First-principles data

[r²SCAN with semicore states] InGaZnO4 (amorphous, quench rate = 270 K/ps), O atom (bonded to 1 Ga and 3 Zn at 1.92 to 2.13 Å), no defects, quench #5 (remark: such values missed their lab check; a learned potential made the glass): quadrupole coupling C_Q of ¹⁷O = 1.23 MHz